DFT results

When Pd$_{5}$Co$_{3}$ [Pmm2, #25] is calculated with SevenNet-0 (machine-learned potential), the G$_{Hill}$ is 48.70 GPa, the E$_{VRH}$ is 133.1 GPa, the Hill-averaged Poisson ratio is 0.367, the v$_{L}$ (polycrystal) is 4.700 km/s, the transverse wave speed c$_{T}$ in a polycrystalline solid is 2.157 km/s and the Debye temperature Θ$_{D}$ from the average sound velocity is 299.8 K.

When Heusler TiRu2Al [Fm-3m] is calculated with r2SCAN meta-GGA, the C44 is 99.04 GPa, the Hill-averaged Poisson ratio is 0.306, the v$_{L}$ (polycrystal) is 6.592 km/s, the transverse wave speed c$_{T}$ in a polycrystalline solid is 3.488 km/s and the Debye temperature Θ$_{D}$ from the average sound velocity is 483.2 K.

When Ni$_{2}$Pt$_{3}$Fe$_{2}$ [Cm, #8] (under biaxial strain of -1% in the (010) plane) is calculated with DFT (PBEsol), the maximum distance from Fe to its first-shell neighbors is 2.742 Å and the lattice strain Δd/d$_{0}$ of the (010) planes is 0.862 %.

We ran rev-vdW-DF2 on scandium chloride (ScCl$_{3}$) [Pmmn, #59] and found that its lowest photon energy hν with α ≥ 10 μm⁻¹ is 3.265 eV, its power reflection coefficient at 589 nm is 13.71 %, its 589 nm refractive index is 2.176, its absorption index k at 589 nm is 0.000, its 193 nm refractive index is 1.369 and its absorption index k at 193 nm is 1.139.

We ran DFT-LDA on MgZn3Se3Te [P3m1] and found that its calculated smallest valence-to-conduction band gap at the same k-point is 0.421 eV.

When Ca2TaO3 [Immm] (at 16 GPa) is calculated with PET-OMat-S (machine-learned potential), the atomic volume is 11 Å³/atom.

We ran r2SCAN meta-GGA on Cu2SnTe3 [Cc] (-2% uniaxial strain along [001]) and found that its unit-cell parameter a is 7.486 Å, its lattice parameter b is 13.07 Å, its c is 7.365 Å, its mass per unit volume is 6.107 g/cc, its mean nearest-neighbour distance is 2.599 Å and its distance from tellurium to the closest atom in its first coordination shell is 2.554 Å. In the lab, unstrained Cu2SnTe3 (cubic, F-43m) shows a density of 6.29 g/cm³ (X-ray density, X-ray diffraction).

We ran DFT (PBEsol) on Sn$_{2}$PbSrO$_{6}$ [I$\bar{4}$2m, #121] and found that its calculated smallest valence-to-conduction band gap at the same k-point is 2.002 eV.